DFT results

| Formula | Symmetry | Case | Functional | Remark | Computed Eg [eV] |
|---|---|---|---|---|---|
| CdCN2 | R-3m, #166 | under biaxial strain of +0.5% in the (0001) plane | MN12-SX | - | 3.25 |
| Pb2Fe2OS2F2 | I4/mmm | at 6 GPa | HSE | doubtful | 1.24 |
| Au3Ca2Si | R-3m, #166 | using the Ca2Pd3Si cell parameters | LDA | - | 0.00 |
| Al2Ta | Cmmm, #65 | - | r²SCAN | - | 0.00 |